r2SCAN+rVV10 run on half-monolayer (2×1) phase of O in triply coordinated sites on Mo(110), C atom (bonded to F and 2 C; one of 2 alike) of intact adsorbed hexafluorobutadiene, 0.89 nm⁻² coverage (remark: a bond of the surface opens) finished: interatomic distance between bonded C and F atoms = 1.33 Å, smallest bonded C–C distance = 1.34 Å, max. C-C bond distance = 1.49 Å, vertical distance above the highest heavy atom of the adsorbate-free surface = 2.1 Å